r²SCAN shifted to the HSE06 gap gives CaBeAsH (#166) a n_∞ of 2.64, an electronic dielectric constant of 6.97, an optical constant n at 589 nm of 2.88, a long-wavelength Δn of 0.078, a birefringence at a wavelength of 589 nm of 0.113 and an E_onset (direct absorption, α = 1/μm) of 2.82 eV.
r²SCAN+U gives the calcium europium copper oxide CaEu2Cu2O6 (#15) a formation energy per atom of -2.33 eV/atom.
r²SCAN predicts that CeNi2B2C (#139) has an absorptive part of the interband relative permittivity at 0.5 eV of 45, an absorptive part of the interband relative permittivity at 0.75 eV of 23, an absorptive part of the interband relative permittivity at 1 eV of 21, an absorptive part of the interband relative permittivity at 1.25 eV of 18, an absorptive part of the interband relative permittivity at 1.5 eV of 18 and an absorptive part of the interband relative permittivity at 2 eV of 22.
r²SCAN gives Pd4Zn intermetallic (#43) an absorptive part of the interband relative permittivity at 3 eV of 12 and an absorptive part of the interband relative permittivity at 5 eV of 5.6.
r²SCAN predicts that the cobalt palladium antimonide CoPdSb4 (#10) has a formation energy per atom of -0.23 eV/atom.
r²SCAN shifted to the HSE06 gap predicts that the lithium thallium thorium sulfide Li2Tl2ThS4 (#12) has an index of refraction at 28° to the a-axis for a wavelength of 589 nm of 2.64, an index of refraction along b at a wavelength of 589 nm of 2.71 and a refractive index (589 nm, 49° from c) of 2.79.
r²SCAN gives the magnesium nickel phosphide MgNi5P3 (#63) a principal EFG component V_zz at the Mg site of -0.29 ×10²¹ V/m², a Mg-site field-gradient asymmetry parameter of 0.67, a Mg NQCC (absolute value) of 1.42 MHz and a highest-frequency Mg NQR line of 0.397 MHz.
r²SCAN+rVV10 gives the yttrium copper telluride YCu2Te3 (#12) an intraband plasma frequency of 2.35 eV, an rms band velocity at the Fermi level of 3.69 ×10⁵ m/s, a ρλ of 34.1 ×10⁻¹⁶ Ω m², a minimum plasma frequency of 1.61 eV, a highest plasma frequency ω_p in any direction of 3.24 eV and a ρλ along the most favorable axis of 17.7 ×10⁻¹⁶ Ω m².
r²SCAN+rVV10 predicts that the cesium copper zinc telluride CsCuZnTe2 (#67) has a convex hull distance ΔE_hull of 78 meV/atom, an atomization energy per atom of 2.93 eV/atom, a volumetric mass density of 5.31 g/cm³ and a formation energy with SOC of -0.605 eV/atom.
r²SCAN+rVV10 shifted to the HSE06 gap predicts that LiSrIBr2 (#11) has an E_onset (direct absorption, α = 1/μm) of 5.43 eV, a computed blueshift of the absorption onset from the bandgap of 0.18 eV, an E_onset (direct absorption, α = 10/μm) of 5.74 eV, a linear absorption coefficient (direct transitions, 589 nm) of 0.00 per μm and an ideal solar cell efficiency η (thickness L = 0.5 μm, direct absorption) of 0.0 %.
HSE06 gives the sodium mercury gallium fluoride NaHg2GaF8 (#10) a computed smallest direct band-gap energy E_g,dir of 3.87 eV, a computed band gap with SOC of 3.76 eV and a computed direct gap E_g,dir with spin-orbit coupling included of 3.76 eV.
r²SCAN+rVV10 predicts that C3H9IN6O (#2) has a formation energy per atom of -0.39 eV/atom.